Calculated properties

Formula & Case & Method & Remark & log10 of the pre-exponential factor for the reaction from the adsorbed state in s⁻¹ at 250 °C & log10 k$_{fwd}$ (k$_{fwd}$ in s⁻¹, adsorbed reactant) at 250 °C \\
\hline
amorphous SiO2 with 4.1 OH per nm², carrying the product of O-H* + RuCp2 → O-Ru(C5H5)* + CpH & reaction Ru(C5H5)* + H2 → RuH(C5H5)* + H* (with that H on an atom that held the fragment), 10 Pa gas pressure, 1.45 nm² cell & transition-state theory on r2SCAN+rVV10 & not checked against measurements; one patch of a glass that a learned potential made; the precursor's own reaction is doubtful; the slab has a lower form & 12.6 & 4.6 \\